Computed values

the reaction SiF2* → SiF* + F* on Ru(0001) by optB88-vdW//rev-vdW-DF2 (remark: not checked against measurements) → reaction energy E_rxn, non-interacting separate adsorbates 0.61 eV